| Crystal | Case | Theory | Remark | Ec,int from the path's maximum slope, forward direction [MV/cm] | Ec,int from the path's maximum slope, backward direction [MV/cm] |
|---|---|---|---|---|---|
| wurtzite AlN with Zn on 8.33% of the cation sites and Si on 8.33% of the cation sites | (0001) film at +3% biaxial strain, one quasi-random Al40Zn4Si4N48 cell, uniform polarization reversal through the layered hexagonal structure | r²SCAN+rVV10 | this method missed its lab check; real films switch at far lower fields | 26.5 | 27.0 |
| Hf₀.₅Zr₀.₅O₂ (Pca2₁) doped with Ti at 6.25% of the cation sublattice | (111) film at -3% biaxial strain, one quasi-random Hf15Zr15Ti2O64 cell, uniform polarization reversal with oxygen crossing the cation planes, through Pbcm | LDA | the same calculation in r2SCAN+rVV10 missed its lab check; real films switch at far lower fields | 14.8 | 13.6 |
| HfO₂ (Pca2₁) | (001) film at +2% biaxial strain, uniform polarization reversal through the tetragonal structure | r²SCAN+rVV10 | this method missed its lab check; the tetragonal structure is no minimum here, so the path may pass by others; real films switch at far lower fields | 16.8 | 17.2 |
| polar orthorhombic (Pca21) Hf0.5Zr0.5O2 with Mg on 3.12% of the cation sites and compensating vacancies on 1.56% of the O sites | (001) film at -3% biaxial strain, one quasi-random Zr16Hf15MgO63 cell, uniform polarization reversal through the tetragonal structure | r2SCAN | the same calculation in r2SCAN+rVV10 missed its lab check; real films switch at far lower fields | 12.1 | 10.9 |
| Sb-substituted polar orthorhombic Hf₀.₅Zr₀.₅O₂ with Sb on 12.5% of cation sites and 3.12% of the O sites vacant to compensate it | stress-free, one quasi-random Hf14Zr14Sb4O62 cell, uniform polarization reversal through the tetragonal structure | r²SCAN+rVV10 | this method missed its lab check; real films switch at far lower fields | 15.4 | 8.8 |
| (Mg, Ta)-codoped w-AlN with Mg on 25% and Ta on 12.5% of cation sites | stress-free, one quasi-random Al30Mg12Ta6N48 cell, uniform polarization reversal through the layered hexagonal structure | r²SCAN+rVV10 | this method missed its lab check; real films switch at far lower fields | 13.1 | 11.8 |
| ZrO₂ (Pca2₁) doped with Ge at 6.25% of the cation sublattice | (111) film at +1% biaxial strain, one quasi-random Zr30Ge2O64 cell, uniform polarization reversal through the tetragonal structure | r²SCAN+rVV10 | this method missed its lab check; real films switch at far lower fields | 9.0 | 6.5 |
| polar orthorhombic (Pca21) Hf0.5Zr0.5O2 with Ca on 3.12% of the cation sites and compensating vacancies on 1.56% of the O sites | (111) film at -2% biaxial strain, one quasi-random Zr16Hf15CaO63 cell, uniform polarization reversal with the polar and spacer layers swapping roles | LDA | the same calculation in r2SCAN+rVV10 missed its lab check; real films switch at far lower fields | 7.9 | 5.6 |